r2SCAN run on Ga5AgMg4 (101) surface [P4/mmm, tetragonal], 6.0 Å thick film finished: mean distance to the nearest neighbour = 2.708 Å, distance between the film's outermost nuclei = 5.475 Å, shortest distance between two atoms = 2.607 Å
HSE06 run on MnCo5Ga4 [P4/mmm], (110) surface, 8.0 Å film finished: density of states within about 0.2 eV of the Fermi level = 0.204 states/eV per atom, spin polarisation near the Fermi level = 22.97 %, largest spin moment on one atom = 3.960 μB
PBEsol run on In4Ni2LuY [Amm2, orthorhombic] finished: bulk modulus = 94 GPa
PBEsol+U run on Fe2SrO6 [P-31m, trigonal] finished: largest spin moment on one atom = 2.989 μB
r²SCAN+D3(BJ)-ATM run on PdCs2SeTe [Imm2, orthorhombic], neutral Cs self-interstitial (Cs_{i}), 35-site supercell, all Δμ = 0 relative to the elemental phases finished: formation energy = 1.20 eV
PBEsol run on ZnRh2B [Cmcm, orthorhombic] finished: lowest optical phonon at the zone centre (negative if imaginary) = 124.0 cm⁻¹
mBEEF run on AlPtMo6 [P-4m2, tetragonal], neutral Mo antisite on the Al site (MoAl), calculated in a cell of 32 atoms finished: density of states within about 0.4 eV of the Fermi level = 0.742 states/eV per atom
rev-vdW-DF2 run on Mo2SSeTe2 [C2/m, monoclinic], 2D sheet, 1L (remark: doubtful) finished: electron affinity = 4.67 eV
HSE06 run on SnZn2SiAs4 (100) surface [I-42m, tetragonal], 11.4 Å thick film finished: computed smallest direct gap = 1.099 eV
PBEsol run on MnAu2Zn [Fm-3m] finished: lattice constant a = 6.266 Å, density = 13.88 g/cm³, mean distance to the nearest neighbour = 2.713 Å, mean distance from Mn to its 8 nearest neighbours = 2.713 Å
BEEF-vdW run on Nb4Ta3Zr [P4/mmm, tetragonal], neutral vacancy on the Ta sublattice (VTa) (site 2 of 3), calculated in a cell of 32 atoms finished: density of states within about 0.4 eV of the Fermi level = 1.314 states/eV per atom
HSE06 run on CoPdO2 delafossite, Ca substitutional on Co (CaCo), 1 out of 7 finished: substitution energy = -0.66 eV